First-principles data

formula	symmetry	system	functional	result
Co2 Hf1 In2 Pd2 Ti1	P4mm, no. 99	1/1 SL	DFT-r2SCAN	density of states within about 0.4 eV of the Fermi level 0.521 states/eV per atom; spin polarisation near the Fermi level 3.63 %; largest spin moment on one atom 1.260 μB
intermetallic Hf₂RhAu₃	P4mm, no. 99	-	DFT-r2SCAN	formation energy -0.74 eV/atom